Calculated properties

crystal, symmetry, case, functional, remark, result
a-In–Ga–Zn–O with cation ratio In:Ga:Zn = 2:3:1, -, "O atom (bonded to 2 In and 2 Ga; 3.30 Å from the defect) at an O vacancy (charge 0; the missing O was bonded to 1 In, 1 Ga and 1 Zn; nearest metals Ga at 1.4 Å, Zn at 2.0 Å, In at 2.0 Å, In at 3.3 Å and Zn at 3.4 Å)", LAK on r2SCAN geometries, such values missed their lab check; a learned potential made the glass, ¹⁷O C_Q 1.86 MHz
appearance of I⁺ from gaseous GeI3 under electron impact (co-products: GeI2 + 2 e⁻), -, -, B2GP-PLYP-D3(BJ)//ωB97X-D3(BJ), not checked against measurements, 0 K thermochemical threshold energy 11.38 eV
polar orthorhombic (Pca21) Hf0.5Zr0.5O2 with Ge on 6.25% of the cation sites, -, "(111) film at -1% biaxial strain, one quasi-random Hf15Zr15Ge2O64 cell, single domain, axis 1 the long one and 3 along the polarization as counted from fluorite", LDA, not checked against measurements, stiffness coefficient C44 86 GPa; stiffness coefficient C55 86 GPa; stiffness coefficient C66 126 GPa
"ZnMe2 adsorbed on fluorinated bixbyite In2O3(111), with 10.1 F per nm²", -, "coverage 0.56 per nm², intact", r2SCAN+rVV10, "the gap nearly closes, so it's sensitive to the cell and method; one of several forms of this termination; at best metastable, as a reacted form is lower in r2SCAN+rVV10", net Bader charge of the adsorbate 0.82 e; E_vac(after adsorption) − E_vac(before adsorption) -1.07 eV; size of the Hirshfeld-partitioned spin moment on the adsorbed species 0.98 Bohr magnetons
MgCp2 adsorbed on bare Ir(111), -, "coverage 0.98 per nm², intact", r2SCAN+rVV10, "this method missed its lab check; partly dissociated, with a bond stretched by over 18%", adsorption energy (negative if bound) -2.09 eV
reaction Mo(cyclo[CCHCHCHCH])(Cp)* → Mo(Cp)* + cyclo[CCHCHCHCH]* on Mo(111), -, -, rev-vdW-DF2, -, Mo-C separation at the saddle point for the dissociating bond 2.65 Å; magnitude of the TS imaginary frequency with the slab atoms held fixed 120 cm⁻¹; net Bader charge on the adsorbate in the activated complex -1.62 e; ZPE difference between transition state and initial state -0.07 eV
single Mg atom on freestanding h-BN monolayer with a 21.8° tilt grain boundary of pentagon-heptagon (5-7) pairs containing N-N bonds, -, where it lands from below, r2SCAN+rVV10, this method missed its lab check, height relative to the layer mid-plane (negative below) -1.58 Å
hydroxylated anatase TiO2(001) at 4.7 terminal OH per 100 Å² after adsorbing 1.6 HF per 100 Å², -, 1.28 nm² cell, r2SCAN+rVV10, "a rebuilt layer, which a real surface needn't reach", "initial-state mean Bader charge of the surface oxygen atoms that go on to bond 1 added H -1.13 e; q_O from Bader analysis, averaged over surface O with 1 bonded added H, after modification -1.17 e; average initial length of the O–Ti back bonds left unbroken by the modification, for surface O atoms that bond to 1 added H 1.820 Å; mean O–Ti back-bond length after modification, intact back bonds of surface O bonded to 1 added H 1.800 Å"
disilicon dinitride oxide (Si2N2O), "Cmc21, No. 36", "vacancy–H complex (Va_N–H_i), charge -1, spin 1/2, about C1 symmetry, nucleus: N with 3 Si at 1.71 to 1.81 Å, 1.81 Å from the atom with the most spin", HSE06, this charge is never the stable one, smallest-magnitude principal value of the ¹⁴N hyperfine tensor 35.8 MHz; principal component of A(¹⁴N) with the second-largest magnitude 36.1 MHz; A(¹⁴N) principal value (largest in magnitude) 42.7 MHz; core polarisation term of the ¹⁴N isotropic HFCC -1.34 MHz
isolated neutral Al–Au diatomic system, -, "lowest electronic state found, positive if the Au end is positive", scalar-relativistic r2SCAN, -, dipole moment μ at an interatomic distance of 2 Å -0.22 D
3C-carborundum, "F-43m, No. 216", "substitutional N impurity at the C site, charge +1, no free-carrier scattering, 1e20 defects/cm³", PBEsol (partly with r2SCAN force constants) + T-matrix and Boltzmann transport, the same calculation in r2SCAN missed its lab check on dopants that give free carriers; the change in the bonds probably reaches beyond the atoms calculated, "avg. phonon-defect scattering rate (ΔM only, f = 2 THz) 0.00038 ns⁻¹; avg. phonon-defect scattering rate (ΔM only, f = 3 THz) 0.0020 ns⁻¹; avg. phonon-defect scattering rate (ΔM only, f = 4 THz) 0.0068 ns⁻¹; avg. phonon-defect scattering rate (ΔM only, f = 6 THz) 0.043 ns⁻¹; avg. phonon-defect scattering rate (ΔM only, f = 8 THz) 0.20 ns⁻¹; avg. phonon-defect scattering rate (ΔM only, f = 12 THz) 0.18 ns⁻¹"
"SiH3N(CH3)2/C54-TiSi2(131) (Si/Ti-terminated, axis convention a < b < c)", -, -, r2SCAN+rVV10//rev-vdW-DF2, "the same calculation in rev-vdW-DF2 missed its lab check on binding energies; some starts fell apart, so it may be short-lived", harmonic free energy of adsorption at 10 Pa and 200 °C -0.56 eV; harmonic free energy of adsorption at 10 Pa and 300 °C -0.27 eV; harmonic free energy of adsorption at 10 Pa and 400 °C 0.01 eV
aluminium nitride (AlN), "P63mc, No. 186", (0001) ESF, PBEsol on r2SCAN geometries, -, "electron potential-energy step across the fault, towards the cation face -0.820 eV"
"slab model of the orthorhombic Pca21 Hf0.5Zr0.5O2 (011) surface (free-standing, 12 cation layers)", -, "polar axis c, Hf and Zr in alternate planes, with 1 × (OH⁻ added on the positive face and H⁺ added on the negative face) per 37 Å² cell", LDA on r2SCAN+rVV10 geometries, not checked against measurements, "surface energy γ (mean of both faces, relative to the crystal and free H2O at 0 K) 1.25 J m⁻²; energy with respect to the bulk monoclinic (P21/c) phase and isolated H2O at 0 K 287.1 meV per cation; energy of the parent bulk crystal relative to the bulk monoclinic (P21/c) phase 43.3 meV per cation"
(111)-oriented polar orthorhombic Hf0.5Zr0.5O2 (space group Pca2_1) between short-circuited (0001)-oriented ruthenium electrodes, -, "6 cation planes thick, ordered alloy, hcp Ru strained to fit the film, abrupt single-domain model, polarization counted from cubic fluorite, with 1/2 N added for each outermost cation at its top interface, polarized away from the top interface, planes counted from the interface that the polarization points away from", r2SCAN+rVV10, not checked against measurements, mean Bader charge per cation in cation plane 1 2.63 e; mean Bader charge per cation in cation plane 2 2.67 e; mean Bader charge per cation in cation plane 3 2.67 e; mean Bader charge per cation in cation plane 4 2.67 e; mean Bader charge per cation in cation plane 5 2.67 e; mean Bader charge per cation in cation plane 6 2.53 e
InGaZnO4, P2/m, "Li on Zn's site next to a vacancy of In, with its cations ordered, on the In site with 6 O neighbours at a mean 2.19 Å, net spin 2 μB at charge 0 and 1 μB at charge -1", HISS, the same atoms are lower as another defect, configuration-coordinate difference ΔQ between the q = 0 and q = -1 equilibrium geometries 3.19 amu^½ Å; maximum ionic displacement between the 0 and -1 charge states 0.22 Å
gaseous ZnCl2(SMe2)⁻, -, "doublet, anion of: dichloro(dimethyl sulfide)zinc", ωB97X-D3(BJ), -, max. Hirshfeld spin on any one Cl atom 0.08; Hirshfeld spin population on the dimethyl sulfide ligand 0.09
"a 3-atom Mo cluster on bare Si(100), with buckled dimers (p(2×2))", -, unreacted with the surface, r2SCAN+rVV10, this method missed its lab check; an atom lies within the surface; may include a change of the surface itself; rests on an intact structure that is metastable against reacting with the surface; the flat form isn't level, energy of the heaped or upright form less the flat-lying form -0.07 eV
gas-phase dissociative electron attachment e⁻ + SiH3(NEt2) → SiH3⁻ + NEt2, -, -, CCSD(T)//ωB97X-D3(BJ), not checked against measurements, 0 K thermochemical threshold energy 2.41 eV
clean α-Al2O3(0001), -, "O atom (in CHO2; bonded to C; accepting an H bond from O) of reacted HCOOH (split into CHO2 (on Al) and H (on O)), coverage 0.73 per nm²", HSE06 ΔSCF on r2SCAN+rVV10 geometries, other products may be lower, O 1s XPS peak position on a binding-energy scale zeroed at the adsorbate-free surface's vacuum level and calibrated with one measured line 536.78 eV; ΔE_B(O 1s) relative to the substrate line 1.55 eV
C vacancy near the interface of SiO2 on 4H-SiC(11-20), -, "0.8 Å into the 4H-SiC from interface 2, at a site bonded to 1 O + 3 Si", HSE06, one site in one model; the defect moves or rebonds away from this site, net spin moment of the cell at charge +2 0.00 Bohr magnetons; shortest O-Si distance across the vacancy in charge state +2 1.79 Å
"threefold-coordinated Si site (two Si neighbors, one O neighbor) with H added to its dangling bond near the Al2O3/Si(001) boundary", -, "0.6 Å into the Si from interface 1, the upper (001) face of Si against Al2O3", r2SCAN, one site in one model; this method missed its lab check, "Si–H separation at charge state 0 1.476 Å; harmonic Si–H stretching wavenumber in charge state 0 2258 cm⁻¹; anharmonically corrected Si-H stretching frequency, q = 0 2193 cm⁻¹; harmonic Si–deuterium stretch wavenumber, q = 0 1624 cm⁻¹; anharmonic Si-D stretch wavenumber at charge state 0 1591 cm⁻¹"
platinum (Pt), "Fm-3m, No. 225", zirconium replacing platinum at the intrinsic stacking fault on the (111) plane, RPBE on r2SCAN geometries, not checked against measurements, "E_seg at the site nearest the fault plane, negative for binding -0.136 eV"
electron-impact dissociative attachment of SiHF gas forming SiF and H⁻, -, -, ωB97M-V//ωB97X-D3(BJ), not checked against measurements, 0 K thermochemical threshold energy 2.42 eV